{"formula": "H-covered Si(111)", "case": "reaction SiH4(g) + H* → SiH3* + H2(g) (exchange with a surface group; the molecule's Si atom gives one of its own H atoms to the leaving group, and takes the surface's) at a surface Si atom, 1.15 nm² cell", "xc": "ωB97M-V//r2SCAN+rVV10 with a CCSD(T) cluster correction", "remark": "not checked against measurements", "activation barrier (from the adsorbed state) [eV]": 2.57, "transition-state energy (relative to the separated reactants) [eV]": 2.40, "reverse barrier (from the adsorbed products) [eV]": 2.61, "overall barrier (largest rise from any state to a later one, desorption included) [eV]": 2.57}
{"formula": "a-InGaZnO (In:Ga:Zn = 2:1:1)", "case": "O atom (bonded to 2 In, 1 Ga and 1 Zn at 1.87 to 2.54 Å), pristine structure from quench run 3", "xc": "LAK on r2SCAN geometries", "remark": "such values missed their lab check; a learned potential made the glass", "quadrupole coupling C_Q of ¹⁷O [MHz]": 3.21}
{"formula": "a-InGaZnO (In:Ga:Zn = 1:1:2)", "case": "O atom (bonded to 1 In, 1 Ga and 1 Zn; 3.25 Å from the defect) at an O vacancy (charge 0; the missing O was bonded to 1 In and 2 Ga; nearest metals Ga at 1.5 Å, Ga at 1.6 Å, In at 2.3 Å, Zn at 3.1 Å and Ga at 3.4 Å)", "xc": "DFT-r2SCAN", "remark": "such values missed their lab check; a learned potential made the glass", "quadrupole coupling C_Q of ¹⁷O [MHz]": 5.57, "field-gradient asymmetry η": 0.23}
{"formula": "a-SiO2 (4.1 OH/nm²)", "case": "reaction O-[C2H6ClSi]* + MoCl5 → O-MoCl4* + [C2H6ClSi]Cl at a full inhibitor layer of dichlorodimethylsilane (bound by SiMe2Cl2 + H* → SiC2H6Cl* + HCl; 2.8 per nm²), 1.45 nm² slab cell, gas phase at 10 Pa", "xc": "transition-state theory on HSE06-D3(BJ)//r2SCAN+rVV10", "remark": "not checked against measurements; an unconfirmed saddle; one patch of a glass that a learned potential made; the slab has a lower form; with estimated vibrations", "log10 of the rate constant of the reaction from the adsorbed state in s⁻¹ (400 °C)": -8.8}